Task: estimate the RPBE//r²SCAN+rVV10 result for the etch step (*O)3SiF + HF(g) + H2O(g) → (*O)2SiF2 + *OH + H2O(g) (HF breaking the Si-O back bond, with H2O as the proton's relay) on (101) α-cristobalite SiO2 bearing 4.9 NH2 groups per nm² (1.63 nm² supercell) (remark: r2SCAN+rVV10 missed its lab check on barriers; the surface is metastable, as it has a lower form).
Answer: transition-state energy (relative to the separated reactants) 0.93 eV and reverse barrier (from the adsorbed products) 0.69 eV

Q: What does rev-vdW-DF2 on r²SCAN+rVV10 geometries give for the reaction W-O + H2 → W-H + H-O of one molecule with one W-O bond in amorphous WO3 (at one 2.02 Å bond picked as typical, with the attacked W bonded to 5 O, and the leaving O to 2 W at an angle of 170° to the bond) (remark: barely checked against measurements; a learned potential made the glass; its cells are open ones, with large voids; probably about 0.2 eV too low, to judge by coupled cluster on molecules; the search is unsure in glasses with a metal; reducing the cations instead may be far more favourable; the attacked bond doesn't fully break)?
A: The transition-state energy (relative to the free gas and the empty glass) is 1.80 eV and the activation barrier (from the molecule's lowest state beside the bond) is 1.92 eV.

Q: What does RPBE//r²SCAN+rVV10 give for the etch step (*Si)GeCl3 + HCl(g) → *SiH + GeCl4(g) (HCl breaking the last Ge-Si back bond; once the site has reacted with 2 Cl2; Ge in place of the reacting Si atom) on (2×1) Si(100) with Cl on every dimer atom, one each (surface unit cell of 1.18 nm²) (remark: r2SCAN+rVV10 missed its lab check on barriers; includes the strain of a crowded layer)?
A: The transition-state energy (relative to the separated reactants) is -0.17 eV and the reverse barrier (from the adsorbed products) is 3.36 eV.

Q: What does PBE0-D3(BJ) on r²SCAN+rVV10 geometries give for the reaction Ge-S + HCl → Ge-Cl + H-S of one molecule with one Ge-S bond in GeS2 in non-crystalline form (one bond chosen as representative, 2.27 Å long, coordination 4 S at the attacked Ge and 2 Ge at the leaving S, angle at that S 82°) (remark: barely checked against measurements; a learned potential made the glass; probably about 0.2 eV too low, to judge by coupled cluster on molecules; a higher saddle may lie on the way)?
A: The transition-state energy (relative to the free gas and the empty glass) is 0.94 eV and the activation barrier (from the molecule's lowest state beside the bond) is 1.34 eV.

Q: What does PBE0-D3(BJ) on r²SCAN+rVV10 geometries give for the reaction Se-Se + HF → Se-F + H-Se of one molecule with one Se-Se bond in As2Se3 in non-crystalline form (one selected 2.35 Å bond with a low TS, the attacked Se bonded to 1 Se and 1 As, the leaving Se bonded to 1 Se and 1 As at 92° to the bond) (remark: barely checked against measurements; a learned potential made the glass; other bonds change too; probably about 0.2 eV too low, to judge by coupled cluster on molecules; the highest of 2 saddles; the attacked bond doesn't fully break; a higher saddle may lie on the way)?
A: The transition-state energy (relative to the free gas and the empty glass) is 1.77 eV and the activation barrier (from the molecule's lowest state beside the bond) is 2.13 eV.

Task: estimate the r²SCAN on r²SCAN+rVV10 geometries result for the reaction Ge-Ge + CH3OH → Ge-OCH3 + H-Ge of one molecule with one Ge-Ge bond in GeSe in non-crystalline form (one 2.55 Å bond screened for low saddle-point energy, nearest neighbours 1 Se plus 3 Ge for the attacked Ge and 3 Se plus 1 Ge for the leaving Ge, whose remaining bonds lie 110°, 110° and 127° from this one) (remark: barely checked against measurements; a learned potential made the glass; other bonds change too; probably about 0.2 eV too low, to judge by coupled cluster on molecules; the highest of 2 saddles; a higher saddle may lie on the way).
Answer: transition-state energy (relative to the free gas and the empty glass) 1.62 eV and activation barrier (from the molecule's lowest state beside the bond) 0.63 eV

Task: estimate the rev-vdW-DF2//r²SCAN+rVV10 result for the etch step (*Ge)2GeI2 + I(g) → (*Ge)GeI3 + *Ge• (I• breaking the Ge-Ge back bond; once the site has reacted with 1 HI) on (2×1) Ge(100) with H on every dimer atom, one each (surface unit cell of 1.28 nm²) (remark: r2SCAN+rVV10 missed its lab check on barriers; a structure isn't fully relaxed; its electronic state is in doubt; semilocal DFT tends to lower or remove radicals' barriers; the saddle may be that of another motion; without the halogen atom's spin-orbit coupling).
Answer: transition-state energy (relative to the separated reactants) -0.82 eV

Q: What does PBE0-D3(BJ) on r²SCAN+rVV10 geometries give for the reaction Zn-O + NH3 → Zn-NH2 + H-O of one molecule with one Zn-O bond in amorphous ZnSnO3 (at one 2.09 Å bond picked as typical, with the attacked Zn bonded to 4 O, and the leaving O to 2 Sn and 1 Zn at angles of 95° and 140° to the bond) (remark: barely checked against measurements; a learned potential made the glass; other bonds change too; probably about 0.2 eV too low, to judge by coupled cluster on molecules; the search is unsure in glasses with a metal)?
A: The transition-state energy (relative to the free gas and the empty glass) is 2.20 eV and the activation barrier (from the molecule's lowest state beside the bond) is 0.82 eV.

Task: estimate the PBE0-D3(BJ) on r²SCAN+rVV10 geometries result for the reaction Y-O + H2 → Y-H + H-O of one molecule with one Y-O bond in Y2O3 in non-crystalline form (for cleavage of one 2.29 Å bond selected for a low transition-state energy, where the attacked Y has 6 O neighbors and the departing O has 3 Y neighbors, with angles of 104° and 151° to the bond at that O) (remark: barely checked against measurements; a learned potential made the glass; probably about 0.2 eV too low, to judge by coupled cluster on molecules; the search is unsure in glasses with a metal; the attacked bond doesn't fully break).
Answer: transition-state energy (relative to the free gas and the empty glass) 0.17 eV

Q: What does r²SCAN on r²SCAN+rVV10 geometries give for the reaction Si-C + HCl → Si-Cl + H-C of one molecule with one Si-C bond in amorphous SiOCN containing 11 atomic percent hydrogen (modeled as Si40O40N18C10H14) (for one typical 1.88 Å Si–C bond, with the attacked Si bonded to 2 O, 1 N and 1 C, and the leaving C to 4 Si at 105°, 111° and 122° to the bond) (remark: barely checked against measurements; the glass is a bond-switching model; probably about 0.2 eV too low, to judge by coupled cluster on molecules; the highest of 2 saddles; a higher saddle may lie on the way)?
A: The transition-state energy (relative to the free gas and the empty glass) is 2.00 eV and the activation barrier (from the molecule's lowest state beside the bond) is 2.20 eV.